With DFT (r2SCAN), we obtain for an O atom (bonded to 1 Ga and 2 Zn; 2.84 Å from the defect) at an O vacancy holding two H (charge 0; as two H on metals; the missing O was bonded to 1 In and 2 Ga; nearest metals In at 1.9 Å, Ga at 2.0 Å, Ga at 2.5 Å, Ga at 3.2 Å and Ga at 3.6 Å) in amorphous indium gallium zinc oxide with an atomic ratio of In:Ga:Zn = 2:3:1 (remark: not checked against measurements; a learned potential made the glass; includes a lasting rearrangement of the glass; with the core hole its sign may differ) an O 1s binding energy shift without final-state effects, relative to the O average in the defect-free film of -0.69 eV and an initial-state chemical shift of the O 1s XPS binding energy from the same atom's defect-free value of 0.13 eV.
With DFT (r2SCAN), we obtain for an O atom (bonded to 4 Zn; 2.72 Å from the defect) at interstitial H (charge -1; as H on metal; nearest metals Zn at 1.6 Å, Zn at 1.8 Å, Zn at 3.0 Å, Zn at 3.0 Å and Zn at 3.2 Å) in amorphous Ga-Zn oxide (Ga:Zn = 1:5) (remark: not checked against measurements; a learned potential made the glass; usually not the lowest form at this charge; without the cell's charged background, about 0.2 eV higher per unit of positive charge; with the core hole its sign may differ) an O 1s binding energy shift without final-state effects, relative to the O average in the defect-free film of 0.25 eV and an initial-state chemical shift of the O 1s XPS binding energy from the same atom's defect-free value of -0.13 eV.